{"formula": "Ti2ScN2 (010) surface", "sg": "Immm, No. 71", "case": "4.1 Å film", "xc": "hybrid DFT (HSE06)", "remark": "doubtful: it includes the strain energy of another functional's geometry", "surface energy per unit area [J/m^2]": 1.93}
{"formula": "NiAg2Al5", "sg": "R3m", "case": "(11-20) surface, 5.7 Å film", "xc": "DFT (PBEsol)", "remark": "doubtful: the cells may differ in a second way, such as a distortion that only some of them made, so their differences needn't come from the stated change", "surface energy per unit area [J/m^2]": 1.14}
{"formula": "ZrMgO3 (0001) surface", "sg": "R-3, No. 148", "case": "9.4 Å film", "xc": "r²SCAN+D3(BJ)-ATM", "surface energy per unit area [J/m^2]": 1.48}
{"formula": "Mg3V2O8", "sg": "R-3m", "case": "(0001) surface, 9.1 Å film", "xc": "HSEsol", "remark": "doubtful: it includes the strain energy of another functional's geometry", "surface energy per unit area [J/m^2]": 1.68}
{"formula": "Al6AsSb5 (100) surface", "sg": "C2, No. 5", "case": "6.4 Å film", "xc": "PET-MAD-S 1.6 (machine-learned potential)", "surface energy per unit area [J/m^2]": 0.67}
{"formula": "AlAsO4 (100) surface", "sg": "P21, No. 4", "case": "8.9 Å film", "xc": "DFT (PBEsol)", "remark": "doubtful: a missing or small moment may come from starting with too little spin, or none", "surface energy per unit area [J/m^2]": 1.90}
{"formula": "Al2InP2Sb (11-20) surface", "sg": "P3m1, No. 156", "case": "6.1 Å film", "xc": "DFT (PBEsol)", "surface energy per unit area [J/m^2]": 0.60}
{"formula": "Ga3Co2Mn (110) surface", "sg": "P4/mmm, No. 123", "case": "7.8 Å film", "xc": "DFT (r2SCAN)", "remark": "doubtful", "surface energy per unit area [J/m^2]": 1.45}
{"formula": "Pb3Se2Te", "sg": "P2/m", "case": "(110) surface, 7.6 Å film", "xc": "DFT-LDA", "remark": "doubtful: it includes the strain energy of another functional's geometry", "surface energy per unit area [J/m^2]": 0.59}
{"formula": "BiRhCa (010) surface", "sg": "Pnma, No. 62", "case": "9.3 Å film", "xc": "DFT (PBEsol)", "surface energy per unit area [J/m^2]": 0.85}
{"formula": "MgPd3Au3", "sg": "P63/m", "case": "(10-11) surface, 7.6 Å film", "xc": "EAM (force field)", "surface energy per unit area [J/m^2]": 1.22}
{"formula": "AgBaSF (100) surface", "sg": "P4/nmm, No. 129", "case": "16.8 Å film", "xc": "DFT (r2SCAN)", "surface energy per unit area [J/m^2]": 0.68}
{"formula": "Cu2PtFe (110) surface", "sg": "P4mm, No. 99", "case": "5.7 Å film", "xc": "hybrid DFT (HSE06)", "remark": "doubtful: it includes the strain energy of another functional's geometry", "surface energy per unit area [J/m^2]": 1.69}
{"formula": "MgLaPd", "sg": "P-62m", "case": "(10-10) surface, 19.8 Å film", "xc": "PET-MAD-S 1.6 (machine-learned potential)", "surface energy per unit area [J/m^2]": 1.08}
{"formula": "CoSnMgF6 (11-20) surface", "sg": "P312, No. 149", "case": "10.6 Å film", "xc": "r²SCAN+rVV10", "remark": "doubtful: it includes the strain energy of another functional's geometry", "surface energy per unit area [J/m^2]": 0.52}
{"formula": "YbCsS2 (11-20) surface", "sg": "R-3m, No. 166", "case": "4.0 Å film", "xc": "MS2", "remark": "doubtful: it includes the strain energy of another functional's geometry", "surface energy per unit area [J/m^2]": 0.35}